Simulation summary

Within DFT (r2SCAN), Y_{Nb} (6-fold site) in Nb3B2 [P4/mbm] (substituted fraction x = 1/18) is found to have a substitution energy of 2.5 eV.
Within DFT-PBEsol, Ga substituting for Pd (site 2 of 2) in Pd2Al [Pnma] (1 in 16) is found to have a substitution energy of 0.4 eV.
Mg substituting for Zn (next to 1 Pd and 2 Zn) in Ba3Pd2Zn4 [C2/m] (1 in 12) was studied in BLYP (remark: doubtful: it includes the strain energy of another functional's geometry), where its substitution energy equals 0.4 eV.
Cd substituting for Bi in MnBiNbO5 [P1] (1 in 4) was studied in WC (remark: doubtful: it includes the strain energy of another functional's geometry), where its substitution energy equals 0.2 eV.
Within DFT-PBEsol, Pt_{Ir} in Hf2TaIr [P4/mmm] (substituted fraction x = 1/8) is found to have a substitution energy of -0.3 eV.
Within hybrid DFT (HSE06), Pb_{Ga} (next to 3 As and 1 Sb) in InGa4As3Sb2 [R3m] (substituted fraction x = 1/12) (remark: doubtful: it includes the strain energy of another functional's geometry) is found to have a substitution energy of 1.3 eV.
Within DFT (r2SCAN), Pb_{Y} in rock-salt yttrium nitride [Fm-3m] (substituted fraction x = 1/16) is found to have a substitution energy of 6.1 eV.
Within DFT (r2SCAN), Sc_{Zr} (3-fold site) in Zr3C2Sn MAX phase (substituted fraction x = 1/18) (remark: doubtful) is found to have a substitution energy of 0.0 eV.
Sb_{P} (site 2 of 3) in Ga7NP3As3 [Cm] (substituted fraction x = 1/9) was studied in MACE-MPA-0+D3(BJ) (machine-learned potential) (remark: doubtful: the cells may differ in a second way, such as a distortion that only some of them made, so their differences needn't come from the stated change), where its substitution energy equals 0.5 eV.
Within r²SCAN+SOC, K_{Ba} (6-fold site) in Ba2Ca2PBiO [I4mm] (substituted fraction x = 1/10) (remark: doubtful: it includes the strain energy of another functional's geometry) is found to have a substitution energy of 1.5 eV.
Br_{Cl} in Rb2AuCl [R-3m] (substituted fraction x = 1/7) was studied in DFT (r2SCAN), where its substitution energy equals 0.3 eV.
Within vdW-DF3-opt1, Cd substituting for Zr (6-fold site) in Zr3AlC2 MAX phase [P63/mmc] (1 in 18) (remark: doubtful: it includes the strain energy of another functional's geometry) is found to have a substitution energy of 5.9 eV.
Within r²SCAN+SOC, Sr_{La} in LaYIn6 [P4/mmm] (substituted fraction x = 1/4) is found to have a substitution energy of 0.9 eV.
Within hybrid DFT (HSE06), I_{S} in ordered Mg0.5Hg0.5S [R-3m] (substituted fraction x = 1/14) (remark: doubtful: it includes the strain energy of another functional's geometry) is found to have a substitution energy of 1.6 eV.
Within DFT-PBEsol, Ag_{Pt} (site 3 of 4) in Mg2RuPt9 [P4/mmm] (substituted fraction x = 1/18) is found to have a substitution energy of 0.6 eV.
Zn_{Cu} (next to 3 Au, 5 In and 6 Ni) in Ni5AuCu2In4 [P3m1] (substituted fraction x = 1/6) was studied in MACE-MPA-0 (machine-learned potential), where its substitution energy equals -0.1 eV.